compound, symmetry, system, functional, remark, result
Ru8PbB9, R3m, close pair, HSE06, -, density of states within about 0.4 eV of the Fermi energy 0.206 states/eV per atom
RhZnSn, F4̄3m, "neutral Znᵢ center, 24-atom host supercell", HSE06, -, density of states within about 0.4 eV of the Fermi energy 0.326 states/eV per atom
hexagonal niobium diboride, -, -, vdW-DF-cx, -, density of states within about 0.4 eV of the Fermi energy 0.350 states/eV per atom
BaLaAl2O6, Fm-3m, "K substituting for La, 1 in 4", r2SCAN+D3(BJ)-ATM, "doubtful: the average over energy may be far from the value at the Fermi level itself, and can even change the other way", density of states within about 0.4 eV of the Fermi energy 0.695 states/eV per atom
HfZrPt₂Pd₄, P4/mmm, -, r2SCAN, -, density of states within about 0.4 eV of the Fermi energy 0.411 states/eV per atom; mixing enthalpy with respect to P4/mmm HfPtPd₂ and P4/mmm ZrPtPd₂ 1.369 meV/atom
Nb4AgAu3In4, Imm2, -, PBEsol, -, density of states within about 0.4 eV of the Fermi energy 0.905 states/eV per atom; mixing enthalpy with respect to P63/mmc NbAuIn and P63/mmc NbAgIn -0.316 meV/atom
Pt₅S₄Se₃Te₃, P1, "neutral V_Se center (site 1 of 3), 30-atom host supercell", r2SCAN+D3(BJ), -, density of states within about 0.4 eV of the Fermi energy 0.260 states/eV per atom
B20 nickel monosilicide, -, -, WC, -, density of states within about 0.4 eV of the Fermi energy 0.358 states/eV per atom
MoNbAs₃, C2/m, "P_As center (next to 3 Mo and 1 Nb), on 1 of 18 sublattice sites", rev-vdW-DF2, -, density of states within about 0.4 eV of the Fermi energy 0.469 states/eV per atom
Ti3Si2, P4/mbm, -, vdW-DF, -, density of states within about 0.4 eV of the Fermi energy 0.819 states/eV per atom
UBiTe, P4/nmm, -, PBEsol, -, density of states within about 0.4 eV of the Fermi energy 2.236 states/eV per atom; spin polarisation in the vicinity of the Fermi level 85.99 %; maximum spin magnetic moment on a single atom 2.401 μ_B
Hf₃ZrTaS₁₀, P3m1, -, r2SCAN+D3(BJ), -, density of states within about 0.4 eV of the Fermi energy 0.198 states/eV per atom
La₂Cu₂O₅, Pbam, -, r2SCAN, -, density of states within about 0.4 eV of the Fermi energy 0.237 states/eV per atom
Ca₂Pd₄PAs₃, P4̄m2, "neutral Caᵢ center, 40-atom host supercell", r2SCAN+SOC, -, density of states within about 0.4 eV of the Fermi energy 0.358 states/eV per atom
PtAg3, P-6m2, -, vdW-DF2, -, density of states within about 0.4 eV of the Fermi energy 0.329 states/eV per atom
La₂Ir₃PtSn₄, P4̄m2, "neutral V_La center, 30-atom host supercell", HSE06, -, density of states within about 0.4 eV of the Fermi energy 0.543 states/eV per atom